Q: What does r2SCAN ΔSCF on r2SCAN+rVV10 geometries give for a Se atom (bonded to 4 W of the surface) of reacted H2Se (split into Se (on W) and 2 × H (on W)) on pristine W(110) (surface coverage 0.88 nm⁻²) (remark: its lab check passed, but had no case like this; its calibration, in a metal, may not carry over; other products may be lower)?
A: The Se 3d5/2 core-level binding energy relative to E_F (calibrated against one experimental peak) is 54.36 eV.

Q: What does HSE06 ΔSCF give for a Si atom (bonded to 1 H at 1.68 Å and 4 Si at 2.35 to 2.51 Å; bonded to the added H; 7.8 Å into the Si from the other interface) at interstitial H (charge -1; 8.8 Å into the Si from the interface) in a stack of SiO2/Si(001) stack under +1.5% biaxial strain (tensile) (remark: atoms' shifts narrowly missed their lab check; one small model of the interface; the frozen core made Si's shifts 12% too large in test molecules)?
A: The Si 2p core-level shift relative to the same atom in the defect-free structure is -0.46 eV.

Task: estimate the HSE06 hybrid DFT result for the magnesium–scandium complex (Mg_Si–Sc_Si) in 4H-SiC (P63mc) (4H polytype, charge -1, spin 1, on the hexagonal site of Si and the quasi-cubic site of Si, about C1 symmetry, nucleus: C with 3 Si at 1.82 to 1.84 Å and 1 Mg at 2.06 Å, 3.24 Å from the atom with the most spin) (remark: the ground state is unsure).
Answer: ¹³C Fermi contact term a 9.04 MHz, dipolar ¹³C hyperfine coupling constant T (A∥ = a_iso + 2T) 6.69 MHz, integrated spin magnetization in the atom's Voronoi volume 0.135 electrons, net s-electron spin within the atom's projector augmented-wave sphere 0.005 electrons and spin-up minus spin-down p occupation in the atom's PAW sphere 0.077 electrons

Q: What does r2SCAN meta-GGA give for migration of the zinc interstitial in α-BeO (path: the lowest for long-range travel within one plane, charge 0) (remark: a rival form or path lies close; not checked against measurements)?
A: The ΔV_m (> 0 if the migration barrier rises under compression) is 1.8 Å3, the rate of change of the diffusion barrier with equibiaxial tensile strain in the (001) plane is 28 meV/%, the minimum strain derivative of the migration barrier over orientations, uniaxial stress along [100] (tensile strain positive) is -20 meV/% and the upper limit over orientations of the slope of hopping barrier versus tensile strain, uniaxial loading along [100] is 29 meV/%.

Task: estimate the HSE06 on r2SCAN geometries result for an O atom (bonded to 2 In and 1 Ga at 1.93 to 2.15 Å) in a-InGaO (In:Ga = 2:1) (defect-free quenched configuration #8) (remark: such values missed their lab check; a learned potential made the glass).
Answer: C_Q(¹⁷O) 3.96 MHz

Task: estimate the HSE06 hybrid DFT result for P on Si's site next to interstitial H in ZrSiO4 (I41/amd) (in its lowest form at each charge) (remark: not checked against measurements).
Answer: lowest eigenvalue of the elastic dipole tensor in charge state 0 (positive for lattice expansion) -3.5 eV, middle principal value of the elastic dipole tensor P_ij at q = 0 (positive = expands the crystal) 0.7 eV and highest principal component of the elastic dipole tensor, P_max (charge state 0, positive for expansion of the host) 3.8 eV

Q: What does ωB97M-V//r2SCAN+rVV10 give for the reaction O-H* + O-In(NMe2)2* → (O)2In(NMe2)* + HNMe2 (later ligand exchange; following O-H* + In(NMe2)3 → O-In(NMe2)2* + HNMe2; the grafted In is bonded to two O of the surface) on bixbyite-structure In2O3(111) surface hydroxylated with 3.4 bridge-bonded OH per nm² (in-plane supercell area 1.78 nm²) (remark: not checked against measurements)?
A: The ΔE_rxn (adsorbed products, before desorption) is 0.04 eV.

Task: estimate the HSE06 on r2SCAN geometries result for a Zn atom (bonded to 3 O; to 4 O without the defect; 3.00 Å from the defect) at interstitial H (charge -1; as a hydroxyl; nearest metals Zn at 2.5 Å, Ga at 2.5 Å, Zn at 2.5 Å, Ga at 2.7 Å and Zn at 3.0 Å) in amorphous phase of In-Ga-Zn-O with 1:3:6 cation stoichiometry (remark: such values missed their lab check; a learned potential made the glass; metals trap two of the electrons, and in HSE06 such forms are almost never as stable as charge +1; includes a lasting rearrangement of the glass).
Answer: zinc-67 quadrupolar coupling C_Q 31.3 MHz

Task: estimate the LAK on r2SCAN geometries result for an In atom (bonded to 6 O; 3.80 Å from the defect) at an O vacancy with one H 3.2 Å away (charge -1; as H on metal; the missing O was bonded to 1 In, 1 Ga and 1 Zn; the metals nearest to the vacant site are In at 1.7 Å, In at 2.0 Å, In at 2.3 Å, Zn at 2.3 Å and Zn at 3.7 Å) in amorphous phase of In-Ga-Zn-O with 5:1:6 cation stoichiometry (remark: such values missed their lab check, which had only other elements; a learned potential made the glass; the structure isn't a minimum in HSE06; metals trap two of the electrons, and in HSE06 such forms are almost never as stable as charge +1; the sign means little, as η is near 1).
Answer: C_Q (e²qQ/h) of ¹¹⁵In 116 MHz

Q: What does HSE06-D3(BJ)//r2SCAN+rVV10 with a ωB97M-V cluster correction give for the reaction O-H* + Mg(EtCp)2 → O-Mg(EtCp)* + EtCpH (first ligand exchange) on OH-terminated α-cristobalite SiO2(101) with 4.9 OH nm⁻² as single silanols (A_cell = 1.63 nm²) (remark: not checked against measurements; a ligand has slipped in that state)?
A: The energy change on reactant adsorption (adsorbed minus separated) is -1.07 eV.

Task: estimate the r2SCAN+rVV10 result for a C atom (in C2H6In; bonded to 3 H and In; one of 2 alike) of the adsorbed product of the step InMe3 → InMe2* + Me* on clean TiN(100) slab (surface coverage 0.86 nm⁻²) (remark: the product may have lower forms).
Answer: d_min(C–H) 1.09 angstrom, length of the longest carbon–hydrogen bond 1.10 angstrom, C–In bond length 2.25 angstrom and height above the topmost non-hydrogen atom of the adsorbate-free surface 2.9 angstrom

Task: estimate the r2SCAN meta-GGA result for an O atom (bonded to 1 Ga and 3 Zn; 3.76 Å from the defect) at interstitial H (charge +1; as a hydroxyl; nearest metals Ga at 2.3 Å, Zn at 2.4 Å, Zn at 2.5 Å, Zn at 2.5 Å and Ga at 2.9 Å) in amorphous InGaZnO4 with a low mass density of 5.53 g cm⁻³ (remark: such values missed their lab check; a learned potential made the glass).
Answer: C_Q(¹⁷O) 2.44 MHz and η (EFG) 0.58

Task: estimate the ωB97M-V/SMD//B3LYP-D4 result for the second intermediate in the aqueous cleavage of the Ge-H bond of GeH2(GeH3)-H (a cluster model of germanium) by NH2O⁻ (3 further explicit waters, etchant at 1 mol/L, associative path; at this point: with the bond broken and a new group on the center).
Answer: intrinsic atomic orbital (IAO) charge on the Ge center 0.68 e, q_IAO(leaving H) -0.59 e and WBI(Ge–O, new bond) 0.67

Q: What does PBEsol on r2SCAN geometries give for a vanadium-for-silicon substitution in Mo3Si (Pm-3n) (remark: not checked against measurements)?
A: The solution energy of V relative to bulk V and bulk Si is 1.70 eV.

Task: estimate the r2SCAN molecular dynamics result for one impact of a neutral 50 eV Ar atom on Mo(110) + 0.5 ML O (3-fold hollow, 2×1) (incident at 30° from the normal, on a line that passes 0.18 Å from Mo at the top and 1.82 Å from O 1.1 Å above the top, slab at 0 K, depths below the host's highest atom, negative above it) (remark: one trajectory, not a mean).
Answer: potential energy change at 113.6 fs 25.01 eV and potential energy change at 533.6 fs 8.05 eV

Task: estimate the r2SCAN+rVV10 result for an isolated Ti adatom on monolayer WSe2 under 1.5% biaxial tensile strain (remark: this method missed its lab check on barriers).
Answer: adatom migration barrier for hopping in the most favourable direction 0.349 eV